Computed values

Compound  Space group  System  measured  Functional  Result
orthorhombic Nd2GeP  Cmcm  -  -  HSE  E_f -1.4 eV per atom
tetragonal He2Ba2CuScO4  P4/mmm  -  -  r²SCAN  shear modulus G 34 GPa; E 91 GPa
orthorhombic Rh5Si3  Pbam  -  -  r²SCAN  computed electronic band gap 0.0 eV
olivine-type Ca2GeS4  -  neutral sulfur vacancy  -  r²SCAN  net magnetic moment of the vacancy supercell relative to the pristine supercell 0.00 μB
orthorhombic Hf2TcGa2  Pbam  -  -  r²SCAN  mean atomic volume 17 A^3/atom
orthorhombic HfZr5N3(100)  Cmmm  -  -  r²SCAN  surface energy σ 2.2 J/m^2
Cu2ZnSiSeS3  P1  (010) surface  -  r²SCAN  surface energy σ 0.5 J/m^2
CdHfCl6  P-31c  -  -  r2SCAN+rVV10  bulk modulus B 15 GPa
CuSi2P3  Cc  -  -  HSE  computed electronic band gap 1.0 eV
orthorhombic Y5Al2Te2  Cmce  -  -  r2SCAN+rVV10  equilibrium crystal shape (ECS) elongation 1; flatness of the equilibrium crystal shape 1.707; fractional area of the dominant set of symmetry-equivalent faces on the Wulff polyhedron 43 %; area-weighted mean surface energy from the Wulff construction 0.93 J/m^2; E_form (5 nm NP) -0.757 eV per atom; sphericity of the equilibrium crystal shape 0.88
hexagonal Y3In  P63/mmc  -  -  GGA-PBEsol  theoretical density 5.76 g/cm^3; energy above the convex hull of competing phases 17 meV atom⁻¹; DOS at EF 1.59 per eV per atom
monoclinic Sc3AsTe2  C2/m  -  -  r²SCAN  bulk modulus B 72 GPa
orthorhombic Fe5Co(041)  Cmmm  -  -  r²SCAN  WF 4.1 eV
Pt9Zn2Sb  P4/mmm  interstitial C  -  r²SCAN  C–host binding energy for a single guest atom -1.45 eV; ΔV on adding one C atom 10.2 Å3; change in total magnetic moment of the cell on adding one C atom 0.00 μB
triclinic Ba4Au7AlF32  P1  -  -  HSE  computed direct band gap 4.45 eV; bandgap calculated with spin–orbit coupling (SOC) 4.29 eV
cubic Sc31HfAg32  Im-3m  -  -  r²SCAN  bulk modulus B 90 GPa
monoclinic tetraarsenic tetrasulfide(201)  C2/c  -  -  r²SCAN  surface energy σ 0.1 J/m^2
orthorhombic Tc3FeAl4(101)  Pmma  -  -  r²SCAN  surface energy σ 2.3 J/m^2
orthorhombic Li2HgSiSe4(010)  Pmn21  -  -  r2SCAN+rVV10  surface energy σ 0.3 J/m^2
orthorhombic Rh2InSi  Pmmn  -  -  r2SCAN+rVV10  mean atomic volume 16 A^3/atom
orthorhombic TiGeSi(041)  Cmcm  -  -  r²SCAN  surface energy σ 1.2 J/m^2
Co2MnGe  Cmcm  -  -  r²SCAN  mean atomic volume 12 A^3/atom
monoclinic MnGe3S8F48  C2/m  -  -  r2SCAN+rVV10  E_f -2.1 eV per atom
2H-silver gallium oxide  -  -  AgGaO2 (α, delafossite, R-3m): band gap = 2.38 eV  HSE  computed electronic band gap 2.1 eV